added Cu atom in a-GeSe2, charge +1, mean over cells / r2SCAN meta-GGA (remark: a learned potential made the glass) / Q_Bader(Cu) at the saddle point of the migration path 0.41 e / net spin moment at the migration saddle point 0 Bohr magnetons / distance from Cu to its nearest atom at the transition state of migration 2.34 Å / deformation energy of the glass at the diffusion transition state 0.29 eV
added Cu atom in a-MgSiO3, charge 0, mean over cells / r2SCAN meta-GGA (remark: a learned potential made the glass) / q_Bader(Cu) at the starting point of migration 0.14 e / total magnetic moment in the initial state of migration 1 Bohr magnetons / d_min(Cu–X), X = any atom, migration initial state 1.96 Å / initial-state strain energy of the glass matrix for migration 0.16 eV
cubic Al3Sc (Pm-3m), Cu_Sc at the (111) APB, with a shift of 1/2[1-10] / r2SCAN (VASP) / Bader charge of Cu at the site nearest the fault plane -0.8 e / d_min(Cu–Al) at the site closest to the fault plane 2.648 Å / distance of the Cu atom from its nominal position when occupying the site nearest the fault plane 0.36 Å / QTAIM charge of Cu at a site remote from the fault -1.0 e / d_min(Cu–Al) far from the fault 2.545 Å / off-site shift Δr(Cu) at a site remote from the fault 0.49 Å
an extra Cu atom in amorphous Ti47N33O20, relaxed from the largest voids, mean over sites / r2SCAN meta-GGA (remark: a learned potential made the glass) / Bader partial charge of copper at rest, not at the saddle point 0.35 e / QTAIM atomic volume of Cu at the equilibrium position 12.6 Å^3 / magnetic moment of Cu at rest 0.0 Bohr magnetons / shortest Cu–X distance (X = any atom), relaxed geometry 1.93 Å
Ru (P63/mmc), Cu on Ru's site at the coherent twin boundary on (10-11) / r2SCAN meta-GGA / Bader charge of Cu on the tighter site in the fault plane 0.03 e / distance from Cu to its nearest atom, on the tighter site in the fault plane 2.536 Å / QTAIM charge of Cu at a site remote from the fault 0.07 e / shortest interatomic distance to Cu at a site far from the fault 2.652 Å / relaxation volume far from the fault -1.2 Å^3
bare Cu(100), surface Cu atom (bonded to 8 Cu, and to O of the adsorbate; 0.1 Å above the adsorbate-free surface's top heavy atom; one of 4 alike) beside reacted O3 (split into O (on Cu) and O2 (on Cu)), coverage 0.99 per nm² / r2SCAN on r2SCAN+rVV10 geometries (remark: other products may be lower) / Q_Bader of Cu (ground state) 0.24 e / Bader charge on Cu in the core-hole state, including the charge of the hole 0.71 e
single Cu adatom on suspended graphene with a six-atom vacancy formed by removing one hexagonal ring, where it lands / r2SCAN+rVV10 / Bader effective charge of Cu, positive for electron loss 0.67 e / Hirshfeld magnetic moment of Cu 0.03 Bohr magnetons / total spin moment of the cell 0.96 Bohr magnetons / nearest-neighbor Cu–C distance 1.86 Å
added Cu atom in a-SnO2, charge +2, mean over cells' lowest sites / r2SCAN meta-GGA (remark: a learned potential made the glass) / Bader effective charge of Cu, positive for electron loss 1.19 e / total spin moment of the cell 1 Bohr magnetons
one Cu atom on a free-standing trigonal-prismatic (1H) TaS2 monolayer missing one S atom from its upper face, where it lands from below / rev-vdW-DF2 / Bader effective charge of Cu, positive for electron loss 0.41 e / Hirshfeld magnetic moment of Cu 0.00 Bohr magnetons / total spin moment of the cell 0 Bohr magnetons / nearest-neighbor Cu–S distance 2.20 Å / nearest-neighbor Cu–Ta distance 2.79 Å
TaC (Fm-3m), Cu migration by the interstitial mechanism / r2SCAN meta-GGA / Bader charge on Cu in the most stable configuration 0.15 e / Cu magnetic moment in the lowest-energy configuration 0.0 Bohr magnetons / defect relaxation volume in the ground state 16.0 Å^3 / shortest Cu-C distance in the lowest-energy state 1.96 Å / shortest Cu-Ta distance in the lowest-energy state 2.29 Å
extra copper atom in a borosilicate glass with four B to 15 Si atoms, charge 0, mean over cells / r2SCAN meta-GGA (remark: the glass is a bond-switching model) / q_Bader(Cu) at the starting point of migration 0.18 e / total magnetic moment in the initial state of migration 1 Bohr magnetons / d_min(Cu–X), X = any atom, migration initial state 2.15 Å / initial-state strain energy of the glass matrix for migration 0.30 eV
cubic NiAl (Pm-3m), vacancy-assisted Cu migration, on Ni's site, paired with a vacancy of Ni / r2SCAN meta-GGA / Bader charge on Cu in the most stable configuration -1.43 e / Cu magnetic moment in the lowest-energy configuration 0.0 Bohr magnetons / defect relaxation volume in the ground state -0.9 Å^3 / shortest Cu-Al distance in the lowest-energy state 2.50 Å / shortest Cu-Ni distance in the lowest-energy state 2.85 Å
WSi2 (I4/mmm), Cu migration by the vacancy mechanism, on Si's site, paired with a vacancy of Si / r2SCAN meta-GGA / QTAIM (Bader) net atomic charge of Cu at the saddle point -0.04 e / m_Cu at the TS 0.0 Bohr magnetons / relaxation volume at the saddle point 0.5 Å^3 / minimum Cu-Si distance at the transition state 2.45 Å / minimum Cu-W distance at the transition state 2.46 Å
pristine Cu2O (111) facet, surface Cu atom (bonded to O; 1.2 Å below the surface's top heavy atom; one of 4 alike) / r2SCAN on r2SCAN+rVV10 geometries (remark: another termination may be more stable; the surface is metastable, as it has a lower form) / Q_Bader of Cu (ground state) 0.31 e / Bader charge on Cu in the core-hole state, including the charge of the hole 0.80 e
one Cu atom on a free-standing trigonal-prismatic (1H) MoSe2 monolayer missing one Se atom from its upper face, where it lands from below / r2SCAN+rVV10 / Bader effective charge of Cu, positive for electron loss 0.44 e / Hirshfeld magnetic moment of Cu 0.03 Bohr magnetons / total spin moment of the cell 1 Bohr magnetons / nearest-neighbor Cu–Se distance 2.31 Å / nearest-neighbor Cu–Mo distance 2.71 Å
Cu atom inserted into amorphous SiBCN containing 8% H, charge -1, mean over cells' lowest sites / r2SCAN meta-GGA (remark: the glass is a bond-switching model; the guest binds to a flaw of the glass in some cells) / Bader effective charge of Cu, positive for electron loss 0.38 e / total spin moment of the cell 0 Bohr magnetons
an extra Cu atom in organosilicate glass (SiCOH) with one methyl group to each Si, charge 0, mean over cells / r2SCAN meta-GGA (remark: the glass is a bond-switching model) / q_Bader(Cu) at the starting point of migration 0.64 e / total magnetic moment in the initial state of migration 1 Bohr magnetons / d_min(Cu–X), X = any atom, migration initial state 1.53 Å / initial-state strain energy of the glass matrix for migration 4.91 eV
Cu_Nb in a-Ni60Nb40, mean over sites / r2SCAN meta-GGA (remark: a learned potential made the glass) / Bader effective charge of Cu, positive for electron loss -0.24 e / atoms-in-molecules (AIM) volume of Cu 13.8 Å^3 / magnetic moment of Cu 0.0 Bohr magnetons / d_NN of Cu 2.56 Å
added Cu atom in a-Ta2O5, charge +2, mean over cells / r2SCAN meta-GGA (remark: a learned potential made the glass) / q_Bader(Cu) at the starting point of migration 1.23 e / total magnetic moment in the initial state of migration 1 Bohr magnetons / d_min(Cu–X), X = any atom, migration initial state 1.88 Å / initial-state strain energy of the glass matrix for migration 1.96 eV
Cu interstitial in hydrogenated amorphous silicon carbonitride (a-SiCN:H, 39 at.% H), charge 0, mean over cells / r2SCAN meta-GGA (remark: the glass is a bond-switching model) / Q_Bader(Cu) at the saddle point of the migration path 0.22 e / net spin moment at the migration saddle point 1 Bohr magnetons / distance from Cu to its nearest atom at the transition state of migration 1.78 Å / deformation energy of the glass at the diffusion transition state 0.85 eV
added Cu atom in a-WSi2, relaxed from the largest voids, mean over sites / r2SCAN meta-GGA (remark: a learned potential made the glass) / Bader partial charge of copper at rest, not at the saddle point -0.20 e / QTAIM atomic volume of Cu at the equilibrium position 12.1 Å^3 / magnetic moment of Cu at rest 0.0 Bohr magnetons / shortest Cu–X distance (X = any atom), relaxed geometry 2.30 Å
Mo (Im-3m), Cu on Mo's site at the coherent twin boundary on (112) / r2SCAN meta-GGA / Bader charge of Cu at the site nearest the fault plane -0.38 e / shortest interatomic distance from Cu at the site adjacent to the fault plane (closest site) 2.725 Å / QTAIM charge of Cu at a site remote from the fault -0.36 e / shortest interatomic distance to Cu at a site far from the fault 2.74 Å / relaxation volume far from the fault -3.0 Å^3
trigonal Ta2N (P-31m), Cu diffusing interstitially / r2SCAN meta-GGA / QTAIM (Bader) net atomic charge of Cu at the saddle point -0.88 e / m_Cu at the TS 0.0 Bohr magnetons / relaxation volume at the saddle point 13.5 Å^3 / minimum Cu-Ta distance at the transition state 2.17 Å / minimum Cu-N distance at the transition state 2.71 Å
W2N (I41/amd), Cu on N's site / r2SCAN meta-GGA / QTAIM atomic charge q(Cu) -0.96 e / local magnetic moment on Cu 0.0 Bohr magnetons / relaxation volume ΔV_rel 11.4 Å^3 / shortest Cu-W interatomic distance 2.32 Å / shortest Cu-N interatomic distance 2.97 Å